Simulation summary

Calculations on MoNiCu2 [P4mm] with hybrid DFT (HSE06) yield a density of states N(E) averaged over approximately EF ± 0.2 eV of 0.478 states/eV per atom and an average Fermi velocity of 5.025 10⁵ m/s. With r²SCAN+SOC, we obtain for a neutral Pd-on-Ir antisite in IrPd2Zn5 [I4/mmm] (32-atom cell) a density of states N(E) averaged over approximately EF ± 0.4 eV of 0.276 states/eV per atom. Calculations on CuNiRu2 [P4/mmm, no. 123] with WC yield a density of states N(E) averaged over approximately EF ± 0.4 eV of 1.278 states/eV per atom. With rVV10, we obtain for the neutral V_{Se} defect (site 4 of 4) in Pt2SSe2Te [Pm, no. 6] (24-atom supercell) a density of states N(E) averaged over approximately EF ± 0.4 eV of 0.378 states/eV per atom. Calculations on a (10-10) film of Y3CuAl5 (about 12 Å thick (on the ordered crystal's own axes)) with DFT (r2SCAN) yield a density of states N(E) averaged over approximately EF ± 0.2 eV of 0.430 states/eV per atom. With MACE-MPA-0+D3(BJ) (machine-learned potential), we obtain for Cl4LiTl [C2/m, no. 12] an arithmetic mean of the Voigt and Reuss shear moduli of 8.65 GPa, a modulus of elasticity (Hill average) of 21.68 GPa and a Hill-averaged Poisson ratio of 0.253. Calculations on In2NaNi2 [P-1, no. 2] with DFT-PBEsol yield a bulk modulus B0 of 59 GPa. With hybrid DFT (HSE06), we obtain for Cl4Pa (110) [I4_1/amd, no. 141] (t_film = 11.7 Å) a CBM depth below vacuum of 5.18 eV.